First-principles data

| Formula | Symmetry | System | Theory | Lowest optical phonon frequency at Γ (imaginary shown as negative) [cm^-1] | Average high-frequency dielectric constant | Static refractive index n(0) averaged over directions | Birefringence Δn (n_e − n_o) |
|---|---|---|---|---|---|---|---|
| Zn2GaSc3O8 | R-3m | on the lattice of Zn2GaAl3O8 | PBEsol | -65.87 | 4.473 | 2.115 | -0.001 |